compound	case	functional	remark	result
neutral Ge–Sn bond hydrolysis in Ge(OH)3–SnH3 (GeSn cluster model) in water	associative route in pure H₂O, 3 explicit waters in addition to the reactants	r2SCAN-D4/SMD//B3LYP-D4	this method missed its lab check	Gibbs energy change ΔG for forming the prereaction complex from the separated reactants at 25 °C 11.7 kJ mol⁻¹; ΔG(INT1, adduct) at 25 °C relative to separated reactants 74.7 kJ mol⁻¹; ΔG_TS2 relative to the free reactants (Ge-Sn breaking, T = 25 °C) 111.9 kJ mol⁻¹; ΔG of the second intermediate vs. separated reactants (bond broken, new group bound to the center, 25 °C) 100.8 kJ mol⁻¹; relative Gibbs energy of the third transition state (hydrogen transfer, 25 °C, separated reactants = 0) 116.0 kJ mol⁻¹; G(product complex) − G(separated reactants) at 25 °C 30.1 kJ mol⁻¹
aqueous cleavage of the Al-O bond of Al(OH)2(H2O)-OSi(OH)3 (a cluster model of a silicate of Al) by acid hydrolysis with H3O⁺	3 additional explicit water molecules, 1 M etchant, hydrolysis	PBE0-D3(BJ)/SMD//B3LYP-D4	this method missed its lab check; includes the metal's uptake of water; the metal may hold too few waters; forms with a further bridge, which can be much lower, were left out	Gibbs energy change ΔG for forming the prereaction complex from the separated reactants at 25 °C -16.4 kJ mol⁻¹; Gibbs free energy of activation for Al–O bond cleavage at 25 °C relative to the separated reactants 19.7 kJ mol⁻¹; G(product complex) − G(separated reactants) at 25 °C -1.6 kJ mol⁻¹
the aqueous cleavage of the Si-O bond of Si(OH)2-O in the ring Si(OH)2O(Si(OH)2O) (a cluster model of strained SiO2) by OH⁻	3 further explicit waters, etchant at 1 mol/L, associative path	DLPNO-CCSD(T)/CBS//B3LYP-D4 plus ωB97M-V/SMD solvation	this method missed its lab check	Gibbs energy change ΔG for forming the prereaction complex from the separated reactants at 25 °C -38.8 kJ mol⁻¹; ΔG_TS1 vs. isolated reactants (Si–O bond making plus 2 H transfers, T = 25 °C) 10.3 kJ mol⁻¹; G(adduct intermediate) − G(separated reactants) at 25 °C -63.0 kJ mol⁻¹; ΔG_TS2 relative to the free reactants (Si-O breaking, T = 25 °C) -59.4 kJ mol⁻¹; G(product complex) − G(separated reactants) at 25 °C -113.1 kJ mol⁻¹
the aqueous cleavage of the Si-N bond of Si(CH3)2(NH2)-NHSiH3 (a cluster model of SiCN) by OH⁻	3 further explicit waters, etchant at 1 mol/L, associative path	PBE0-D3(BJ)/SMD//B3LYP-D4	this method missed its lab check	Gibbs energy change ΔG for forming the prereaction complex from the separated reactants at 25 °C 29.5 kJ mol⁻¹; ΔG of TS1 for Si-O bond formation at 25 °C with respect to the separate reactants 75.9 kJ mol⁻¹; G(adduct intermediate) − G(separated reactants) at 25 °C 71.1 kJ mol⁻¹; Gibbs energy of the Si–N cleavage/H-transfer transition state TS2 at 25 °C relative to the reactants at infinite separation 84.2 kJ mol⁻¹; G(product complex) − G(separated reactants) at 25 °C -12.8 kJ mol⁻¹